ThRhSb [No. 216] | r2SCAN meta-GGA | net magnetic moment μ: 0.00 μB/atom
Hf3O [No. 167] | r2SCAN meta-GGA | net magnetic moment μ: 0.00 μB/atom
LiO2 (lithium superoxide) [No. 66] | r2SCAN meta-GGA | net magnetic moment μ: 0.00 μB/atom
ZnAl2Zr7N11 [No. 8] | r2SCAN meta-GGA | net magnetic moment μ: 0.00 μB/atom
Lu2SnN [No. 194] | DFT (PBEsol) | net magnetic moment μ: 0.00 μB/atom
Cu4Te3 [No. 59] | r2SCAN meta-GGA | net magnetic moment μ: 0.00 μB/atom
Mg2HfIr2Cu [No. 123] | r2SCAN meta-GGA | net magnetic moment μ: 0.00 μB/atom
Zn2Si7P2S [P-4m2] | HSE06 hybrid DFT | net magnetic moment μ: 0.00 μB/atom
ordered KMg0.75Zn0.25As [No. 111] | r2SCAN meta-GGA | net magnetic moment μ: 0.00 μB/atom
half-Heusler ZrPdPb [F-43m] | r2SCAN meta-GGA | net magnetic moment μ: 0.00 μB/atom
TlBiO2 [C2/c] | r2SCAN meta-GGA | net magnetic moment μ: 0.00 μB/atom
Al6TeO12 [No. 163] | HSE06 hybrid DFT | net magnetic moment μ: 0.00 μB/atom
FeCo3 [P4/mmm] | r2SCAN meta-GGA | net magnetic moment μ: 2.14 μB/atom
KAgZnTe2 [Pnma] | r2SCAN+rVV10 | net magnetic moment μ: 0.00 μB/atom
Ba2IrH5 [No. 107] | r2SCAN meta-GGA | net magnetic moment μ: 0.00 μB/atom
Mg2GaAlO5 [No. 9] | r2SCAN meta-GGA | net magnetic moment μ: 0.00 μB/atom